Calculated properties

Q: What does rev-vdW-DF2 give for Al<sub>2</sub>PN (Amm2) (remark: doubtful: the gap is so narrow that the bands may be crossed or inverted)?
A: The theoretical direct gap E<sub>g</sub>,dir is 0.103 eV.

Task: estimate the DFT (PBEsol) result for niobium monoselenide (Cmcm).
Answer: mean atomic volume 17 Å^3/atom

Q: What does r2SCAN meta-GGA give for NbRu<sub>5</sub>CoAl<sub>5</sub> (I-4m2) (at p = 12 GPa)?
A: The D(E) averaged from about 0.4 eV below to about 0.4 eV above E<sub>F</sub> is 0.491 states/eV per atom.

Task: estimate the r2SCAN meta-GGA result for Au<sub>2</sub>InSb (P-1).
Answer: D(E) averaged from about 0.4 eV below to about 0.4 eV above E<sub>F</sub> 0.390 states/eV per atom and energy relative to the Pm ordering 0.391 meV atom⁻¹